DFT results

According to r2SCAN linear response, FeTaO4 (I41md) (transition: Néel) has a mean-field Néel temperature T_N from linear-response theory of 520 K, a linear-response Curie–Weiss temperature ΘCW of -675 K, a magnon bandwidth from linear-response theory of 57 meV and a spin-wave speed c from linear-response exchange parameters of 18.6 km s⁻¹. As measured, FeTaO4 (P42/mnm) has a Curie-Weiss temperature of -456 K.

According to r2SCAN+rVV10, HfTl2I6 (P2_1/c) has a mean atomic volume of 39.3 Å3/atom.

At the r²SCAN level, strontium manganite (C222_1) shows a density ρ of 5.46 g/cm³, an energy above the convex hull of competing phases of -38 meV per atom and an energy of cohesion of 5.34 eV atom⁻¹.

At the r²SCAN level, SrAu2Sn2 (P4/nmm) shows an incompressibility of 70 GPa.

According to r2SCAN+rVV10, Mn6P2Se3 (R3m) has a formation energy per atom of -0.74 eV atom⁻¹.

At the GGA-PBE level, Li5Co2Al3 (P4/mmm) shows a largest site-resolved magnetic moment of 0.18 Bohr magnetons, a magnetization of 0.02 T, an absolute DOS spin polarization at EF of 19 % and a magnetic energy difference ΔE = E_other − EFM (lowest-energy other order) of 0.0 meV per magnetic atom.

According to r²SCAN, Nb2AlK3O8 (P-3m1) has a formation energy per atom of -2.68 eV atom⁻¹.

At the GGA-PBE level, Cu2BaSe2 (I4/mmm) shows a density ρ of 6.42 g/cm³, an energy above the convex hull of competing phases of 37 meV per atom and an energy of cohesion of 3.70 eV atom⁻¹.